Formula, Space group, Case, Method, Remark, Result
"bare Pd(100) following chlorine adsorption, 13.2 × 10¹⁴ cm⁻² Cl added", -, A = 1.21 nm² per surface cell, rev-vdW-DF2//r²SCAN+rVV10, "a rebuilt layer, which a real surface needn't reach; its electronic state is in doubt; r2SCAN+rVV10 missed its lab check on level shifts; r2SCAN+rVV10's magnetism here may be an artefact", electronic work function 6.06 eV; work function shift with respect to the unmodified surface 0.67 eV
Ru₂Al₃, I4/mmm, "freestanding nanowire (growth direction [110], diameter 0.44 nm), Al₃Ru₂ per period, 5 atoms in total", PBEsol on rescaled r²SCAN geometries, this method missed its lab check on elements' work functions, workfunction ϕ 4.48 eV
OH adlayer on Al-terminated D0_23 ZrAl₃(110), -, lateral cell area: 1.47 nm², rev-vdW-DF2, the surface itself rearranges, "work function of the adsorbate-covered surface at 16.3 per nm² 3.11 eV; adsorbate Bader charge, averaged over the adlayer, at 16.3 adsorbates/nm² -0.88 e"